DFT results

[r²SCAN+rVV10] Rb2SiSb2 (space group Ibam): volumetric mass density = 3.81 g cm⁻³, energy relative to competing phases = 50 meV/atom, cohesive energy Ec = 2.81 eV atom⁻¹
[r2SCAN] ZrHfN2IBr (space group P2): volumetric mass density = 5.79 g cm⁻³, energy relative to competing phases = 4 meV/atom, cohesive energy Ec = 5.82 eV atom⁻¹
[r2SCAN] corundum-type Ta2Mg4O9: volumetric mass density = 6.22 g cm⁻³, energy relative to competing phases = -24 meV/atom, cohesive energy Ec = 6.31 eV atom⁻¹
[r²SCAN+rVV10] Bi2O3 (space group Fd-3m): volumetric mass density = 8.85 g cm⁻³, energy relative to competing phases = 48 meV/atom, cohesive energy Ec = 4.03 eV atom⁻¹; vs experiment: Bi2O3 (P21/c): cohesive energy 3.61 eV per atom (heats of formation); Bi2O3 (α (bismite), P21/c): density 9.371 g/cm³ (X-ray)